{"compound": "Li₃FeF₆", "space_group": "Pna2₁, #33", "method": "HSE06", "calculated minimum direct energy gap [eV]": 6.15}
{"compound": "Hf₃ZrGe₂", "space_group": "Fmm2, #42", "method": "r²SCAN", "plasma energy [eV]": 3.63, "root-mean-square Fermi velocity [×10⁵ m/s]": 4.81, "ρ·λ [×10⁻¹⁶ Ω m²]": 19.6, "lowest Drude plasma frequency [eV]": 2.81, "ωp,max [eV]": 4.85, "product of bulk resistivity and mean free path (ρ0λ) along the optimal axis [×10⁻¹⁶ Ω m²]": 11.5}
{"compound": "AlGeTe", "space_group": "R3̄m, #166", "method": "r²SCAN+rVV10", "shear modulus μ [GPa]": 21.0, "modulus of elasticity [GPa]": 51.7, "lateral contraction ratio ν": 0.23, "crystal density [g/cc]": 4.47, "bulk modulus (K) [GPa]": 28.7, "universal anisotropy": 1.8}
{"compound": "RaPuCl₆", "space_group": "R3̄, #148", "method": "r²SCAN+U", "magnetic moment [μB per atom]": 0.50}
{"compound": "PdPt₂Cu₂", "space_group": "Cmmm, #65", "method": "r²SCAN", "450 nm reflectance [%]": 60, "550 nm reflectance [%]": 67, "633 nm reflectance [%]": 71, "650 nm reflectance [%]": 72}
{"compound": "Y₂Fe₂B₂C", "space_group": "C2/m, #12", "method": "r²SCAN", "magnitude of CQ(B) [MHz]": 1.09, "max. NQR freq. (B) [MHz]": 0.624, "zz component of the C electric-field-gradient tensor in its principal axis system [×10²¹ V/m²]": -2.17, "asymmetry parameter η of the C EFG tensor": 0.45}
{"compound": "Cu₂Mn(PO₄)₂", "space_group": "P1, #1", "method": "r²SCAN+U", "minimum P–O interatomic distance [Å]": 1.52, "minimum Cu–O interatomic distance [Å]": 1.91, "minimum Mn–O interatomic distance [Å]": 2.08}
{"compound": "CsPbSbBr₆", "space_group": "P312, #149", "method": "r²SCAN+rVV10", "conduction-band effective mass [m_0]": 0.94}
{"compound": "Y₂ZrS₅", "space_group": "Pnma, #62", "method": "r²SCAN", "n(Y 4d) per atom summed over filled states": 1.8, "n(Zr 4d) per atom summed over filled states": 2.6, "n(S 3p) per atom summed over filled states": 4.7, "VBM-referenced center of mass of the occupied S 3p partial DOS [eV]": -2.52}
{"compound": "NaZnCrF₆", "space_group": "P3̄1c, #163", "method": "r²SCAN+U shifted to the HSE06 gap", "refractive index extrapolated to infinite wavelength": 1.47, "clamped-ion dielectric permittivity ε(∞)": 2.15, "real part of the complex refractive index at 589 nm": 1.48, "long-wavelength refractive-index anisotropy": 0.034, "optical anisotropy Δn (589 nm)": 0.036, "νd": 74}
{"compound": "Ni₆ZnB₃", "space_group": "Cmc2₁, #36", "method": "r²SCAN", "mean Bader basin volume V_Bader of Ni [Å3]": 10.3, "mean Bader basin volume V_Bader of Zn [Å3]": 10.8, "mean Bader basin volume V_Bader of B [Å3]": 7.6}
{"compound": "B13C2", "space_group": "R-3m", "method": "r²SCAN", "orbital-resolved DOS at EF for B 2p (eV⁻¹ per B atom)": 0.22, "orbital-resolved DOS at EF for C 2p (eV⁻¹ per C atom)": 0.13}
{"compound": "Y₂MgFe", "space_group": "P4/mmm, #123", "method": "r²SCAN", "minimum Y–Fe interatomic distance [Å]": 2.99, "minimum Y–Mg interatomic distance [Å]": 3.40}
{"compound": "Sr₂Au₅Zn₂", "space_group": "P4/mmm, #123", "method": "r²SCAN", "minimum Zn–Zn interatomic distance [Å]": 2.52, "minimum Au–Zn interatomic distance [Å]": 2.58, "minimum Au–Au interatomic distance [Å]": 3.14, "minimum Sr–Au interatomic distance [Å]": 3.14}
{"compound": "Na₂Mn₂VTe₆", "space_group": "C2/m, #12", "method": "r²SCAN+rVV10", "orbital-resolved DOS at EF for Mn 3d (eV⁻¹ per Mn atom)": 0.22, "orbital-resolved DOS at EF for V 3d (eV⁻¹ per V atom)": 1.16, "orbital-resolved DOS at EF for Te 5s (eV⁻¹ per Te atom)": 0.010, "orbital-resolved DOS at EF for Te 5p (eV⁻¹ per Te atom)": 0.45}
{"compound": "SrMgAg", "space_group": "P6̄2m, #189", "method": "r²SCAN", "ΔEf [eV per atom]": -0.22}